Simulation summary

We ran r2SCAN ΔSCF on r2SCAN+rVV10 geometries on an O atom (in C4H10AlO3; bonded to O and C; accepting an H bond from O) of the adsorbed product of the step O-AlEt2* + O3 → O-AlEt(CH2CH2-OOOH)* (earlier: AlEt3 monomer binds at O-H and loses Et as C2H6) on α-cristobalite SiO2(101) surface with 4.9 single silanol groups per nm² (coverage 0.61 per nm²) (remark: its lab check passed, but had no case like this; the product may have lower forms; less sure, as electrons probably drifted into a level that the hole pulls down) and found that its core-level O 1s binding energy (from the vacuum level of the adsorbate-free surface, calibrated to one measured line) is 538.81 eV, its core-level O 1s binding-energy shift (relative to the substrate's own line) is 0.84 eV and its final-state (screening) part of the O 1s shift (relative to the substrate's own line) is -0.59 eV.
When an O atom (in C2H3O2; bonded to C, and to Al of the surface) of reacted acetic acid (split into C2H3O2 (on Al) and H (on O)) on bare a-Al2O3 surface (coverage 0.90 per nm²) is calculated with r2SCAN ΔSCF on r2SCAN+rVV10 geometries (remark: one small patch, and a learned potential made the glass; other products may be lower), the core-level O 1s binding energy (from the vacuum level of the adsorbate-free surface, calibrated to one measured line) is 538.05 eV, the core-level O 1s binding-energy shift (relative to the substrate's own line) is 1.18 eV, the initial-state part of the O 1s shift (relative to the substrate's own line) is 0.55 eV and the final-state (screening) part of the O 1s shift (relative to the substrate's own line) is 0.63 eV.
We ran r2SCAN ΔSCF on r2SCAN+rVV10 geometries on a surface O atom (bonded to H and 3 Hf; donating an H bond to S; 1.3 Å below the adsorbate-free surface's top heavy atom) beside reacted H2S (split into SH (on Hf) and H (on O)) on hydroxylated monoclinic HfO2(-111), with 2.3 terminal OH, 2.3 bridging OH and 2.3 H2O per nm² (coverage 0.76 per nm²) (remark: its lab check passed, but had no case like this; other products may be lower) and found that its core-level O 1s binding energy (from the vacuum level of the adsorbate-free surface, calibrated to one measured line) is 536.13 eV, its core-level O 1s binding-energy shift (relative to the substrate's own line) is 1.39 eV, its initial-state part of the O 1s shift (relative to the substrate's own line) is 0.81 eV and its final-state (screening) part of the O 1s shift (relative to the substrate's own line) is 0.58 eV.
When a surface O atom (bonded to H and 2 Zn; accepting an H bond from O; 0.2 Å above the adsorbate-free surface's top heavy atom) beside the adsorbed product of the step O-H* + In(NMe2)3 → O-In(NMe2)2* + HNMe2 on hydroxylated wurtzite ZnO(0001) (5.6 bridging OH/nm²) (coverage 0.92 per nm²) is calculated with r2SCAN ΔSCF on r2SCAN+rVV10 geometries (remark: its lab check passed, but had no case like this; the slab has an unscreened polarization field; the slab's own field lowers the top's lines by roughly 0.2 eV against the substrate's; the product may have lower forms; less sure, as electrons probably drifted into a level that the hole pulls down), the core-level O 1s binding energy (from the vacuum level of the adsorbate-free surface, calibrated to one measured line) is 534.59 eV and the core-level O 1s binding-energy shift (relative to the substrate's own line) is 1.32 eV.
When an O atom (bonded to C) of intact adsorbed CO on TiN(111) with a full NH adlayer extending the nitrogen sublattice (coverage 1.08 per nm²) is calculated with RPBE ΔSCF on r2SCAN+rVV10 geometries (remark: its lab check passed, but had no case like this; an idealized termination; a bond of the surface opens; the hole is probably overscreened in this small cell), the core-level O 1s binding energy (from the Fermi level, calibrated to one measured line) is 533.60 eV.
When a surface O atom (bonded to 2 Ti, and to Mo of the adsorbate; 0.1 Å above the adsorbate-free surface's top heavy atom) beside intact adsorbed MoOCl4 on clean (101)-oriented anatase-type TiO2 surface (coverage 0.86 per nm²) is calculated with r2SCAN ΔSCF on r2SCAN+rVV10 geometries (remark: its lab check passed, but had no case like this; partly dissociated, with a bond stretched by over 18%; at best metastable, as a reacted form is lower), the core-level O 1s binding energy (from the vacuum level of the adsorbate-free surface, calibrated to one measured line) is 536.45 eV, the core-level O 1s binding-energy shift (relative to the substrate's own line) is 0.87 eV, the initial-state part of the O 1s shift (relative to the substrate's own line) is 0.86 eV and the final-state (screening) part of the O 1s shift (relative to the substrate's own line) is 0.01 eV.